Simulation summary

## the gas-phase abstraction RuCl4 + SiCl3 → RuCl3 + SiCl4
ωB97X-D3(BJ) results
remark: a ground state's spin is unsure
ΔSr(T = 298 K, P = 1 bar): 2.4 J/(mol K)
ΣZPE(products) − ΣZPE(reactants): 1.9 kJ/mol

## gas-phase ligand exchange Mo(N(CH3)2)4 + Al(CH3)2Cl → Mo(N(CH3)2)3Cl + Al(N(CH3)2)(CH3)2
ωB97X-D3(BJ) results
ΔSr(T = 298 K, P = 1 bar): 9.6 J/(mol K)
ΣZPE(products) − ΣZPE(reactants): 3.1 kJ/mol

## insertion reaction SiCl(CH3)3 + SiCl2 → CH3SiCl(CH3)SiCl2CH3 in the gas phase
ωB97X-D3(BJ) results
ΔSr(T = 298 K, P = 1 bar): -155.7 J/(mol K)
ΣZPE(products) − ΣZPE(reactants): 6.0 kJ/mol

## the gas-phase silylation Rh(CH2CHCHCH2)Cp + SiH4 → Rh(CH2CHCHCH2)(SiH3) + CpH
ωB97X-D3(BJ) results
ΔSr(T = 298 K, P = 1 bar): 51.0 J/(mol K)
ΣZPE(products) − ΣZPE(reactants): -1.9 kJ/mol

## gas-phase reaction MoH2Cp2 + cyclo[OSiH2OSiH2OSiH2OSiH2] → MoH(OSiH2OSiH2OSiH2OSiH3)Cp2, second reactant: a molecular model of a siloxane ring of four Si; surface modeled: silica
ωB97X-D3(BJ) results
ΔSr(T = 298 K, P = 1 bar): -177.8 J/(mol K)
ΣZPE(products) − ΣZPE(reactants): 5.1 kJ/mol

## gas-phase reaction NH3 + SiH(OSiH3)3 → H2 + Si(NH2)(OSiH3)3, second reactant: a molecular model of a hydride; surface modeled: silica
ωB97X-D3(BJ) results
ΔSr(T = 298 K, P = 1 bar): -15.2 J/(mol K)
ΣZPE(products) − ΣZPE(reactants): -18.3 kJ/mol

## gas-phase reaction Si(CH3)3(N(CH3)2) + B(OH)(OSiH3)2 → Si(CH3)3(OB(OSiH3)2) + HN(CH3)2, second reactant: a molecular model of boron's hydroxyl; surface modeled: silica
ωB97X-D3(BJ) results
ΔSr(T = 298 K, P = 1 bar): -11.7 J/(mol K)
ΣZPE(products) − ΣZPE(reactants): 1.5 kJ/mol

## gas-phase ligand exchange between SnCl4 and Al(CH3)3 to form Sn(CH3)Cl3 and Al(CH3)2Cl
ωB97X-D3(BJ) results
ΔSr(T = 298 K, P = 1 bar): 18.7 J/(mol K)
ΣZPE(products) − ΣZPE(reactants): 4.6 kJ/mol

## gas-phase silylation WH2Cp2 + Si2H6 → WH(SiH3)Cp2 + SiH4
ωB97X-D3(BJ) results
ΔSr(T = 298 K, P = 1 bar): -18.5 J/(mol K)
ΣZPE(products) − ΣZPE(reactants): 0.5 kJ/mol

## gas-phase protolytic ligand exchange between TaCl5 and (CH3)3CNH2 forming Ta((CH3)3CNH)Cl4 and HCl
ωB97X-D3(BJ) results
ΔSr(T = 298 K, P = 1 bar): -19.3 J/(mol K)
ΣZPE(products) − ΣZPE(reactants): -13.0 kJ/mol

## the gas-phase reaction MoCl5 + cyclo[NHSiH2NHSiH2] → Mo(NHSiH2NHSiH2Cl)Cl4, second reactant: a molecular model of a silazane ring of two Si; surface modeled: silicon nitride
ωB97X-D3(BJ) results
remark: a structure keeps a stray imaginary mode
ΔSr(T = 298 K, P = 1 bar): -161.5 J/(mol K)
ΣZPE(products) − ΣZPE(reactants): 7.0 kJ/mol

## gas-phase reaction MoO2Br2 + Si(NH2)3 → MoO2Br + SiBr(NH2)3, second reactant: a molecular model of a K centre, which is a threefold Si with an unpaired electron; surface modeled: silicon nitride
ωB97X-D3(BJ) results
remark: the pair has a much lower bound form, so the molecule may stay on the site instead
ΔSr(T = 298 K, P = 1 bar): 7.7 J/(mol K)
ΣZPE(products) − ΣZPE(reactants): 2.9 kJ/mol

## gas-phase ligand exchange between RhCl(CO)2 and Zn(C2H5)2 to form Rh(C2H5)(CO)2 and Zn(C2H5)Cl
ωB97X-D3(BJ) results
ΔSr(T = 298 K, P = 1 bar): -20.9 J/(mol K)
ΣZPE(products) − ΣZPE(reactants): 0.1 kJ/mol

## the gas-phase ligand exchange Ru(C2H5)Cp(CO)2 + SiH2Cl2 → RuHCp(CO)2 + SiHCl2CH2CH3
ωB97X-D3(BJ) results
ΔSr(T = 298 K, P = 1 bar): 7.6 J/(mol K)
ΣZPE(products) − ΣZPE(reactants): -0.4 kJ/mol

## gas-phase reaction Ru(dmbd)(CO)2 + Si(NH2)(OSiH3)3 → RuH(NHSi(OSiH3)3)(dmbd)(CO)2, second reactant: a molecular model of an amino group on oxide; surface modeled: silicon oxynitride; dmbd: 2,3-dimethylbutadiene
ωB97X-D3(BJ) results
ΔSr(T = 298 K, P = 1 bar): -230.6 J/(mol K)
ΣZPE(products) − ΣZPE(reactants): 0.7 kJ/mol

## gas-phase reaction Hf(CH3)2Cp2 + SiH(OSiH3)3 → HfH(CH3)Cp2 + Si(CH3)(OSiH3)3, second reactant: a molecular model of a hydride; surface modeled: silica
ωB97X-D3(BJ) results
ΔSr(T = 298 K, P = 1 bar): 6.6 J/(mol K)
ΣZPE(products) − ΣZPE(reactants): -1.7 kJ/mol

## gas-phase ligand exchange between RhF6 and Al(CH3)2Cl to form RhClF5 and Al(CH3)2F
ωB97X-D3(BJ) results
ΔSr(T = 298 K, P = 1 bar): 30.9 J/(mol K)
ΣZPE(products) − ΣZPE(reactants): -3.7 kJ/mol

## the gas-phase reaction NH3 + Si(OH)(OSiH3)3 → H2O + Si(NH2)(OSiH3)3, second reactant: a molecular model of a lone silanol; surface modeled: silica
ωB97X-D3(BJ) results
ΔSr(T = 298 K, P = 1 bar): -2.7 J/(mol K)
ΣZPE(products) − ΣZPE(reactants): -2.7 kJ/mol

## formation of RuH(CH3)(tmm)(CO)2 from Ru(tmm)(CO)2 and CH4 via gas-phase oxidative addition, tmm: trimethylenemethane
ωB97X-D3(BJ) results
remark: a species has a lower, rearranged form
ΔSr(T = 298 K, P = 1 bar): -127.1 J/(mol K)
ΣZPE(products) − ΣZPE(reactants): -4.7 kJ/mol

## the gas-phase reaction Si(CH3)3(OCH3) + Si(O)(OSiH3)3 → Si(CH2)(CH3)2(OCH3) + Si(OH)(OSiH3)3, second reactant: a molecular model of a non-bridging oxygen, which is an Si-O radical; surface modeled: silica
ωB97X-D3(BJ) results
ΔSr(T = 298 K, P = 1 bar): 4.3 J/(mol K)
ΣZPE(products) − ΣZPE(reactants): -4.7 kJ/mol

## the gas-phase ligand exchange Si(OCH3)4 + Al(CH3)3 → Si(CH3)(OCH3)3 + Al(CH3O)(CH3)2
ωB97X-D3(BJ) results
ΔSr(T = 298 K, P = 1 bar): 19.4 J/(mol K)
ΣZPE(products) − ΣZPE(reactants): 2.8 kJ/mol

## the gas-phase protolysis MoCl5 + HN(CH3)2 → Mo(N(CH3)2)Cl4 + HCl
ωB97X-D3(BJ) results
ΔSr(T = 298 K, P = 1 bar): -11.5 J/(mol K)
ΣZPE(products) − ΣZPE(reactants): -13.2 kJ/mol

## gas-phase ligand exchange between GeCl4 and AlH3 to form GeHCl3 and AlH2Cl
ωB97X-D3(BJ) results
ΔSr(T = 298 K, P = 1 bar): 27.2 J/(mol K)
ΣZPE(products) − ΣZPE(reactants): 7.1 kJ/mol

## gas-phase reaction NbBr5 + HCOOH → Nb(HCOO)Br4 + HBr
ωB97X-D3(BJ) results
ΔSr(T = 298 K, P = 1 bar): -18.3 J/(mol K)
ΣZPE(products) − ΣZPE(reactants): -11.2 kJ/mol

## gas-phase ligand exchange MoH2Cp2 + Zn(C2H5)2 → MoH(C2H5)Cp2 + ZnH(C2H5)
ωB97X-D3(BJ) results
ΔSr(T = 298 K, P = 1 bar): -21.7 J/(mol K)
ΣZPE(products) − ΣZPE(reactants): 0.9 kJ/mol

## gas-phase abstraction from SiH3N(CH3)2 by atomic chlorine to form SiH3N(CH2)(CH3) and HCl
ωB97X-D3(BJ) results
ΔSr(T = 298 K, P = 1 bar): 33.5 J/(mol K)
ΣZPE(products) − ΣZPE(reactants): -18.7 kJ/mol

## the gas-phase abstraction Si(CH3)4 + OH → Si(CH2)(CH3)3 + H2O
ωB97X-D3(BJ) results
ΔSr(T = 298 K, P = 1 bar): 38.0 J/(mol K)
ΣZPE(products) − ΣZPE(reactants): -2.8 kJ/mol

## gas-phase reaction MoO2I2 + HCOOH → MoO2(HCOO)I + HI
ωB97X-D3(BJ) results
ΔSr(T = 298 K, P = 1 bar): -21.5 J/(mol K)
ΣZPE(products) − ΣZPE(reactants): -13.3 kJ/mol

## gas-phase reaction WF6 + cyclo[OSiH2OSiH2OSiH2] → W(OSiH2OSiH2OSiH2F)F5, second reactant: a molecular model of a siloxane ring of three Si; surface modeled: silica
ωB97X-D3(BJ) results
ΔSr(T = 298 K, P = 1 bar): -125.5 J/(mol K)
ΣZPE(products) − ΣZPE(reactants): 2.1 kJ/mol

## gas-phase ligand exchange between SiCl4 and Al(CH3)3 to form SiCl3CH3 and Al(CH3)2Cl
ωB97X-D3(BJ) results
ΔSr(T = 298 K, P = 1 bar): 13.8 J/(mol K)
ΣZPE(products) − ΣZPE(reactants): 5.2 kJ/mol

## MoO2Br2 + SiH4 → MoO2(SiH3)Br + HBr (silylation, gas phase)
ωB97X-D3(BJ) results
remark: a species has a lower, rearranged form
ΔSr(T = 298 K, P = 1 bar): 20.1 J/(mol K)
ΣZPE(products) − ΣZPE(reactants): -4.3 kJ/mol

## gas-phase ligand exchange between Zn(C2H5)2 and Si2H6 to form ZnH(C2H5) and CH3CH2SiH2SiH3
ωB97X-D3(BJ) results
ΔSr(T = 298 K, P = 1 bar): 9.4 J/(mol K)
ΣZPE(products) − ΣZPE(reactants): 0.4 kJ/mol